L10 TiGa | PBEsol | density of electronic states g(E) within roughly 0.2 eV on either side of the Fermi level 0.698 states/eV per atom | Fermi-surface average of v_F 4.232 10⁵ m/s
(100) Mn2Au5 surface (C2/m), 4.5 Å slab | PBEsol | density of electronic states g(E) within roughly 0.2 eV on either side of the Fermi level 0.459 states/eV per atom | spin polarization ratio near the Fermi energy -27.27 % | max. atomic spin moment m_s 3.999 Bohr magnetons
chromium gallium carbide MAX phase | PBEsol | density of electronic states g(E) within roughly 0.2 eV on either side of the Fermi level 0.819 states/eV per atom
(110) ordered Ta0.25Nb0.75 surface (Fm-3m), 9.4 Å slab | PBE | density of electronic states g(E) within roughly 0.2 eV on either side of the Fermi level 1.370 states/eV per atom
L12 Pd3Au | PBEsol | density of electronic states g(E) within roughly 0.2 eV on either side of the Fermi level 1.311 states/eV per atom
(001) PdNi5Al6 surface (C2/m), 6.1 Å slab | BLYP | density of electronic states g(E) within roughly 0.2 eV on either side of the Fermi level 0.560 states/eV per atom
(001) hafnium monophosphide surface (Fm-3m), 7.9 Å slab | PBE | density of electronic states g(E) within roughly 0.2 eV on either side of the Fermi level 0.448 states/eV per atom
Mo (Im-3m), (110) surface, 6.6 Å film | PBE | density of electronic states g(E) within roughly 0.2 eV on either side of the Fermi level 0.977 states/eV per atom